DFT results

single adatom of Ru on Cu(111) with one quarter of its top-layer sites taken by Sn; transition-state theory on r2SCAN+rVV10 (remark: not checked against measurements; functionals disagree on its spin; the added element's arrangement is assumed); rate per path of hopping in the easiest direction (25 °C): 11000 s⁻¹; rate per path of hopping in the easiest direction (100 °C): 530000 s⁻¹; rate per path of hopping in the easiest direction (250 °C): 4.3e+07 s⁻¹; rate per path of hopping in the easiest direction (400 °C): 4.9e+08 s⁻¹
single Co adatom on a 1-ML pseudomorphic Cu overlayer on Ru(0001); transition-state theory on RPBE with r2SCAN+rVV10's prefactor (remark: not checked against measurements; the added element's arrangement is assumed; only a scale, as the barrier is under 3 kT); rate per path of hopping in the easiest direction (25 °C): 1.3e+11 s⁻¹; rate per path of hopping in the easiest direction (100 °C): 2.3e+11 s⁻¹; rate per path of hopping in the easiest direction (250 °C): 4.6e+11 s⁻¹; rate per path of hopping in the easiest direction (400 °C): 6.7e+11 s⁻¹